DFT results

the study of a defect in DD-RSH-CAM (with r2SCAN's lattice and size correction) run on GeSi7 (space group P-43m), V_Ge finished: acceptor charge transition level (CTL) of the defect above EV in DD-RSH-CAM = 0.69 eV, separation of the deepest V_Ge level from EV or EC, whichever is closer (DD-RSH-CAM) = 0.29 eV, depth of the defect donor level below the conduction band edge (DD-RSH-CAM functional) = 0.65 eV
DFT (r2SCAN) run on Y7RhPd40Sn8 (space group I4/mmm) finished: atomic volume = 17.8 A^3/atom
DFT (r2SCAN) run on Sr2BiV3O11 (space group P-1), Vac_V^0, V-rich conditions finished: defect formation energy = 11.10 eV
the study of doping limits (r2SCAN, against HSE06's band edges) run on Mg3SbN (space group Pm-3m) finished: upper limit of the Fermi level under n-type doping, measured down from the CBM = -0.421 eV, VBM-referenced Fermi energy at the hole-doping limit = -0.32 eV